Computed values

* RbCs2AsF6 (space group Fm-3m): DFT-HSE06 lattice parameter a 9.500 angstrom, ρ_calc 4.185 g/cm3, mean NN distance 2.382 angstrom, minimum first-shell coordination distance d_min of Rb 2.696 angstrom, largest Rb–ligand distance in the first coordination shell 2.696 angstrom
* Cu2Pd3W (space group P4/mmm), -1% biaxial strain in the (001) plane: DFT-HSE06 average DOS within approximately ±0.2 eV of the Fermi level 0.414 states/eV per atom
* NbMoSi (space group Pnma): HLE17 average DOS within approximately ±0.4 eV of the Fermi level 0.732 states/eV per atom
* KPH (space group P1): DFT-PBEsol (remark: doubtful) directionally averaged hole effective mass (harmonic mean) 1.783 m_e
* 6H-ZnS: SCAN directionally averaged hole effective mass (harmonic mean) 0.431 m_e [observed: ZnS (phase not stated): hole mass 0.59 m_e]
* MoTaC2 (space group P-6m2), +2.25% shear strain between [0001] and [11-20]: MN15-L average DOS within approximately ±0.2 eV of the Fermi level 0.484 states/eV per atom, mean carrier speed at the Fermi energy 3.789 10⁵ m/s
* W3Se4STe (space group Cm), at 1 GPa: optPBE-vdW mean atomic volume 22 A^3/atom
* NiCs2TeO6 (space group P-3m1), on the lattice of Cs2PdTeO6: DFT-r2SCAN VRH shear modulus G 18.83 GPa, modulus of elasticity (Hill average) 47.06 GPa, elastic tensor component C11 41.56 GPa, elastic tensor component C12 18.47 GPa, elastic tensor component C13 0.90 GPa
* NbPtS2Se2 (space group Pm), at 3 GPa: r2SCAN+D3(BJ) lattice parameter a 5.621 angstrom, lattice constant b 3.485 angstrom, unit-cell edge length c 5.878 angstrom, ρ_calc 7.357 g/cm3, mean NN distance 2.449 angstrom, minimum first-shell coordination distance d_min of Pt 2.393 angstrom
* HgMgBa6 (space group I4/mmm): DFT-r2SCAN elastic tensor component C33 16.98 GPa, elastic tensor component C44 7.78 GPa, Poisson's ratio (Hill) 0.227, longitudinal acoustic velocity (polycrystalline average) 2.291 km s⁻¹, transverse acoustic velocity v_T in polycrystalline form 1.361 km s⁻¹, θ_D from elastic constants 119.8 K
* PF3 (space group Ama2), -0.75% biaxial strain in the (100) plane: rev-vdW-DF2 CBM effective mass 2.11 m_e
* MoW2NbS8 (space group P3m1), -1.2% uniaxial strain along [1-100]: DFT-HSE06 average DOS within approximately ±0.4 eV of the Fermi level 0.168 states/eV per atom
* IrTlS2 (space group P6_3/mmc): PET-OMat-S (machine-learned potential) bulk elastic modulus 56 GPa
* BAl3N3Sb (space group P3m1): rev-vdW-DF2 formation energy from the elements -0.7 eV/atom
* GaBN2 (space group P3m1), +2% biaxial strain in the (0001) plane: MVS directionally averaged hole effective mass (harmonic mean) 0.716 m_e
* TaLaPb2O6 (space group R-3): DFT-r2SCAN formation energy from the elements -2.6 eV/atom